{"formula": "gaseous RuCp(allyl)(CO)", "case": "name: (allyl)(carbonyl)(cyclopentadienyl)ruthenium", "xc": "ωB97M-V//ωB97X-D3(BJ)", "change in the cation's energy on relaxing from the neutral's geometry [eV]": -0.58}
{"formula": "gaseous TaHCl4", "case": "name: tetrachlorohydridotantalum", "xc": "ωB97M-V//ωB97X-D3(BJ)", "change in the cation's energy on relaxing from the neutral's geometry [eV]": -1.03, "change in the anion's energy on relaxing from the neutral's geometry [eV]": -0.38}
{"formula": "gaseous Sn(NHMe)(NEtMe)", "case": "name: (ethylmethylamido)(methylamido)tin", "xc": "ωB97M-V//ωB97X-D3(BJ)", "change in the cation's energy on relaxing from the neutral's geometry [eV]": -0.47}
{"formula": "gaseous As(OH)2", "case": "name: dihydroxoarsenic", "xc": "ωB97M-V//ωB97X-D3(BJ)", "change in the cation's energy on relaxing from the neutral's geometry [eV]": -0.37, "change in the anion's energy on relaxing from the neutral's geometry [eV]": -0.57}